Computed values

Formula & Space group & Case & Method & Remark & Result \\
\hline
diamond cubic Si & Fd-3m & Ge on Si's site next to interstitial Cu, charge 0, spin 1/2, about C2v symmetry & DD-PBE0 on HSE06 geometries & probably depends on the cell's size & N↑ − N↓ summed over all Cu atoms 0.10 electrons; N↑ − N↓ summed over all Ge atoms 0.01 electrons; N↑ − N↓ summed over all Si atoms 0.89 electrons \\
diamond-cubic Ge & - & substitutional copper, in the -1 charge state with spin 1, roughly C_3v point symmetry, at the measured lattice & DD-PBE0 on HSE06 geometries & the ground state is unsure; probably depends on the cell's size; sensitive to the k-mesh & N↑ − N↓ summed over all Cu atoms 0.25 electrons; N↑ − N↓ summed over all Ge atoms 1.75 electrons \\
zincite (ZnO) & - & complex of copper incorporated on the zinc sublattice and nitrogen incorporated on the oxygen sublattice, S = 1/2 center, net charge -1, symmetry ~C3v & HSE06 & - & N↑ − N↓ summed over all Cu atoms 0.70 electrons; N↑ − N↓ summed over all N atoms 0.18 electrons; N↑ − N↓ summed over all O atoms 0.09 electrons; N↑ − N↓ summed over all Zn atoms 0.03 electrons \\